First-principles data

H2O2 on Cl-terminated Si0.5Ge0.5(100)-(2×1), with one Cl per dimer atom, coverage 0.82 per nm², reacted: split into 2 × OH (on Si), 1 O-O bond opened
functional: rev-vdW-DF2//r2SCAN+rVV10
remark: not checked against measurements; one random arrangement of the alloy; other products may be lower
reactive chemisorption energy, gas-phase reference (negative = exothermic): -4.06 eV

SiCl4 on a fluorinated bixbyite In2O3(111) slab with 3.4 F in bridging sites per nm², coverage 0.56 per nm², reacted: split into SiCl3 (on In and O) and Cl (on In), 1 Si-Cl bond opened
functional: HSE06-D3//r2SCAN+rVV10
remark: not checked against measurements; other products may be lower
reactive chemisorption energy, gas-phase reference (negative = exothermic): -2.07 eV